Relaxed structures from a DFT study of AlCl3 adsorbed on Al/Ir-terminated IrAl(110) precovered with 3.9 Al per nm²

They can include metastable forms and reference structures, such as a clean host or a free molecule. Learned potentials proposed many of the starting structures, and made any amorphous part.

A slab (Al37Cl3Ir32), relaxed in rev-vdW-DF2 with the first 32 atoms held:
72
Lattice="10.4141 0 0 -3.4714 9.8185 0 0 0 25" pbc="T T F"
Ir 0.868 1.227 6
Al 3.471 1.227 6
Ir 6.075 1.227 6
Al 8.678 1.227 6
Al 0 3.682 6
Ir 2.603 3.682 6
Al 5.207 3.682 6
Ir 7.81 3.682 6
Ir -0.868 6.136 6
Al 1.736 6.136 6
Ir 4.339 6.136 6
Al 6.943 6.136 6
Al -1.736 8.591 6
Ir 0.868 8.591 6
Al 3.471 8.591 6
Ir 6.075 8.591 6
Al 0 0 8.126
Ir 2.603 0 8.126
Al 5.207 0 8.126
Ir 7.81 0 8.126
Ir -0.868 2.455 8.126
Al 1.736 2.455 8.126
Ir 4.339 2.455 8.126
Al 6.943 2.455 8.126
Al -1.736 4.909 8.126
Ir 0.868 4.909 8.126
Al 3.471 4.909 8.126
Ir 6.075 4.909 8.126
Ir -2.603 7.364 8.126
Al 0 7.364 8.126
Ir 2.603 7.364 8.126
Al 5.207 7.364 8.126
Ir 0.884 1.237 10.211
Ir 6.06 1.222 10.233
Al -0.004 3.674 10.24
Ir 2.598 3.67 10.226
Ir 7.803 3.7 10.225
Ir -0.87 6.123 10.229
Ir 4.348 6.149 10.234
Al 6.945 6.137 10.25
Ir 0.882 8.599 10.235
Ir 6.066 8.573 10.219
Al 3.467 1.223 10.25
Al 8.673 1.228 10.282
Al 5.208 3.68 10.28
Al 1.736 6.139 10.276
Al -1.731 8.589 10.277
Al 3.478 8.603 10.264
Al 0.004 0.004 12.29
Ir -0.855 2.464 12.339
Al 3.468 4.903 12.309
Ir 2.607 0.002 12.373
Ir 7.824 0.012 12.388
Ir 4.317 2.433 12.371
Al 6.969 2.442 12.37
Ir 0.857 4.879 12.355
Ir 6.085 4.924 12.379
Ir -2.6 7.353 12.366
Al -0.006 7.365 12.352
Ir 2.62 7.378 12.378
Al 5.219 0.003 12.584
Al 8.68 4.899 12.579
Al 5.231 7.4 12.599
Al 1.71 2.423 12.685
Al 5.161 3.69 14.246
Al 1.752 6.087 14.246
Al 8.86 1.158 14.324
Al -1.809 8.634 14.252
Cl 1.531 2.577 16.166
Cl -2.284 8.877 16.406
Al -0.117 1.202 16.477
Cl 9.593 1.091 18.474

A slab (Al37Cl3Ir32), relaxed in rev-vdW-DF2 with the first 32 atoms held:
72
Lattice="10.4141 0 0 -3.4714 9.8185 0 0 0 25" pbc="T T F"
Ir 0.868 1.227 6
Al 3.471 1.227 6
Ir 6.075 1.227 6
Al 8.678 1.227 6
Al 0 3.682 6
Ir 2.603 3.682 6
Al 5.207 3.682 6
Ir 7.81 3.682 6
Ir -0.868 6.136 6
Al 1.736 6.136 6
Ir 4.339 6.136 6
Al 6.943 6.136 6
Al -1.736 8.591 6
Ir 0.868 8.591 6
Al 3.471 8.591 6
Ir 6.075 8.591 6
Al 0 0 8.126
Ir 2.603 0 8.126
Al 5.207 0 8.126
Ir 7.81 0 8.126
Ir -0.868 2.455 8.126
Al 1.736 2.455 8.126
Ir 4.339 2.455 8.126
Al 6.943 2.455 8.126
Al -1.736 4.909 8.126
Ir 0.868 4.909 8.126
Al 3.471 4.909 8.126
Ir 6.075 4.909 8.126
Ir -2.603 7.364 8.126
Al 0 7.364 8.126
Ir 2.603 7.364 8.126
Al 5.207 7.364 8.126
Ir 0.882 1.242 10.219
Al 3.472 1.225 10.25
Ir 6.056 1.228 10.225
Ir 2.595 3.67 10.234
Ir 7.81 3.698 10.233
Ir -0.871 6.121 10.235
Ir 4.348 6.146 10.226
Ir 0.88 8.598 10.229
Al 3.478 8.597 10.24
Ir 6.071 8.572 10.211
Al 8.676 1.232 10.281
Al -0.009 3.671 10.264
Al 5.209 3.682 10.28
Al 1.733 6.135 10.276
Al 6.944 6.142 10.25
Al -1.732 8.587 10.277
Al 3.476 4.914 12.308
Ir 4.334 9.802 12.338
Al 6.94 9.813 12.29
Ir 2.614 0.001 12.366
Ir 4.328 2.441 12.379
Al 6.963 2.434 12.37
Ir 9.538 2.437 12.389
Ir 0.859 4.889 12.378
Ir 6.087 4.938 12.371
Al -0.003 7.368 12.352
Ir 2.628 7.384 12.355
Ir 7.809 7.36 12.373
Al 5.217 0.002 12.579
Al 1.709 2.42 12.599
Al 8.679 4.897 12.583
Al 5.228 7.399 12.696
Al 5.184 3.722 14.246
Al 1.787 6.137 14.245
Al 8.804 1.077 14.324
Al -1.8 8.645 14.251
Cl 5.034 7.485 16.111
Cl -2.189 9 16.407
Al 5.766 9.499 16.462
Cl 9.086 0.344 18.47

A slab (Al37Cl3Ir32), relaxed in rev-vdW-DF2 with the first 32 atoms held:
72
Lattice="10.4141 0 0 -3.4714 9.8185 0 0 0 25" pbc="T T F"
Ir 0.868 1.227 6
Al 3.471 1.227 6
Ir 6.075 1.227 6
Al 8.678 1.227 6
Al 0 3.682 6
Ir 2.603 3.682 6
Al 5.207 3.682 6
Ir 7.81 3.682 6
Ir -0.868 6.136 6
Al 1.736 6.136 6
Ir 4.339 6.136 6
Al 6.943 6.136 6
Al -1.736 8.591 6
Ir 0.868 8.591 6
Al 3.471 8.591 6
Ir 6.075 8.591 6
Al 0 0 8.126
Ir 2.603 0 8.126
Al 5.207 0 8.126
Ir 7.81 0 8.126
Ir -0.868 2.455 8.126
Al 1.736 2.455 8.126
Ir 4.339 2.455 8.126
Al 6.943 2.455 8.126
Al -1.736 4.909 8.126
Ir 0.868 4.909 8.126
Al 3.471 4.909 8.126
Ir 6.075 4.909 8.126
Ir -2.603 7.364 8.126
Al 0 7.364 8.126
Ir 2.603 7.364 8.126
Al 5.207 7.364 8.126
Ir 0.877 1.239 10.234
Ir 6.075 1.212 10.233
Ir 2.589 3.668 10.219
Ir 7.83 3.681 10.225
Ir -0.88 6.13 10.229
Al 6.936 6.13 10.24
Ir 4.343 6.155 10.211
Ir 0.87 8.607 10.235
Al 3.47 8.585 10.25
Ir 6.066 8.582 10.226
Al 3.48 1.238 10.264
Al 8.676 1.228 10.28
Al -0.001 3.684 10.25
Al 5.21 3.677 10.282
Al 1.732 6.14 10.277
Al -1.734 8.593 10.276
Al 3.474 4.915 12.29
Ir 6.08 4.925 12.339
Al 6.938 9.813 12.309
Ir 2.612 0.02 12.378
Ir -0.857 2.468 12.379
Ir 4.347 2.473 12.389
Al 6.923 2.475 12.37
Ir 0.857 4.909 12.367
Ir 7.786 7.344 12.355
Al 0.003 7.359 12.352
Ir 2.605 7.368 12.373
Ir 4.326 9.79 12.37
Al 5.206 0.013 12.583
Al 1.762 2.489 12.599
Al 8.669 4.907 12.579
Al 5.186 7.329 12.693
Al 8.701 1.186 14.246
Al -1.787 8.59 14.245
Al 5.083 3.832 14.324
Al 1.8 6.084 14.252
Cl 5.387 7.238 16.128
Cl 2.193 5.724 16.407
Al 4.652 5.223 16.467
Cl 4.804 4.555 18.473

A slab (Al37Cl3Ir32), relaxed in rev-vdW-DF2 with the first 32 atoms held:
72
Lattice="10.4141 0 0 -3.4714 9.8185 0 0 0 25" pbc="T T F"
Ir 0.868 1.227 6
Al 3.471 1.227 6
Ir 6.075 1.227 6
Al 8.678 1.227 6
Al 0 3.682 6
Ir 2.603 3.682 6
Al 5.207 3.682 6
Ir 7.81 3.682 6
Ir -0.868 6.136 6
Al 1.736 6.136 6
Ir 4.339 6.136 6
Al 6.943 6.136 6
Al -1.736 8.591 6
Ir 0.868 8.591 6
Al 3.471 8.591 6
Ir 6.075 8.591 6
Al 0 0 8.126
Ir 2.603 0 8.126
Al 5.207 0 8.126
Ir 7.81 0 8.126
Ir -0.868 2.455 8.126
Al 1.736 2.455 8.126
Ir 4.339 2.455 8.126
Al 6.943 2.455 8.126
Al -1.736 4.909 8.126
Ir 0.868 4.909 8.126
Al 3.471 4.909 8.126
Ir 6.075 4.909 8.126
Ir -2.603 7.364 8.126
Al 0 7.364 8.126
Ir 2.603 7.364 8.126
Al 5.207 7.364 8.126
Ir 0.877 1.239 10.234
Ir 6.075 1.211 10.233
Ir 2.589 3.668 10.219
Ir 7.83 3.681 10.225
Ir -0.88 6.13 10.229
Al 6.936 6.13 10.24
Ir 4.343 6.155 10.211
Ir 0.87 8.607 10.235
Al 3.47 8.585 10.25
Ir 6.066 8.582 10.226
Al 3.481 1.238 10.264
Al 8.676 1.228 10.28
Al 0 3.684 10.25
Al 5.21 3.677 10.282
Al 1.732 6.14 10.277
Al -1.734 8.593 10.276
Al 3.474 4.915 12.29
Ir 6.08 4.925 12.338
Al 6.938 9.813 12.309
Ir 2.612 0.02 12.378
Ir -0.857 2.468 12.379
Ir 4.347 2.472 12.388
Al 6.922 2.475 12.37
Ir 0.857 4.909 12.367
Ir 7.786 7.344 12.355
Al 0.003 7.359 12.352
Ir 2.605 7.368 12.372
Ir 4.327 9.79 12.37
Al 5.206 0.013 12.583
Al 1.762 2.489 12.599
Al 8.669 4.907 12.579
Al 5.186 7.329 12.689
Al 8.701 1.186 14.246
Al -1.787 8.591 14.245
Al 5.079 3.833 14.324
Al 1.801 6.084 14.251
Cl 5.39 7.227 16.143
Cl 2.188 5.729 16.407
Al 4.645 5.216 16.469
Cl 4.782 4.53 18.471

A slab (Al37Cl3Ir32), relaxed in rev-vdW-DF2 with the first 32 atoms held:
72
Lattice="10.4141 0 0 -3.4714 9.8185 0 0 0 25" pbc="T T F"
Ir 0.868 1.227 6
Al 3.471 1.227 6
Ir 6.075 1.227 6
Al 8.678 1.227 6
Al 0 3.682 6
Ir 2.603 3.682 6
Al 5.207 3.682 6
Ir 7.81 3.682 6
Ir -0.868 6.136 6
Al 1.736 6.136 6
Ir 4.339 6.136 6
Al 6.943 6.136 6
Al -1.736 8.591 6
Ir 0.868 8.591 6
Al 3.471 8.591 6
Ir 6.075 8.591 6
Al 0 0 8.126
Ir 2.603 0 8.126
Al 5.207 0 8.126
Ir 7.81 0 8.126
Ir -0.868 2.455 8.126
Al 1.736 2.455 8.126
Ir 4.339 2.455 8.126
Al 6.943 2.455 8.126
Al -1.736 4.909 8.126
Ir 0.868 4.909 8.126
Al 3.471 4.909 8.126
Ir 6.075 4.909 8.126
Ir -2.603 7.364 8.126
Al 0 7.364 8.126
Ir 2.603 7.364 8.126
Al 5.207 7.364 8.126
Ir 0.877 1.236 10.226
Ir 6.072 1.212 10.235
Al 0.007 3.689 10.241
Ir 2.599 3.663 10.211
Ir 7.823 3.689 10.229
Ir -0.887 6.138 10.225
Al 6.943 6.134 10.25
Ir 4.354 6.151 10.219
Ir 0.868 8.607 10.233
Ir 6.066 8.579 10.234
Al 3.473 1.233 10.25
Al 8.677 1.226 10.276
Al 5.211 3.678 10.277
Al 1.733 6.141 10.282
Al -1.733 8.591 10.28
Al 3.462 8.581 10.263
Al 0.005 0.006 12.309
Ir 0.863 4.894 12.339
Al 3.469 4.904 12.29
Ir 2.616 0.028 12.371
Ir -0.843 2.475 12.355
Ir 4.338 2.45 12.373
Al 6.94 2.459 12.351
Ir 6.086 4.91 12.367
Al 0.021 7.343 12.37
Ir 2.597 7.347 12.388
Ir 7.8 7.35 12.379
Ir 4.331 9.798 12.378
Al -1.726 4.912 12.579
Al 5.181 7.329 12.599
Al 1.737 9.806 12.583
Al 1.757 2.49 12.691
Al 8.73 1.228 14.246
Al -1.758 8.632 14.246
Al 5.143 3.735 14.251
Al 1.865 5.987 14.323
Cl 1.565 2.594 16.14
Cl 4.758 4.097 16.408
Al 2.304 4.607 16.469
Cl 2.163 5.288 18.472
